Within HSE, NiCuAg$_{3}$ [Cm, #8] (P = 16 GPa) (remark: without LO-TO splitting) is found to have a top zone-centre optical mode of 235 cm-1.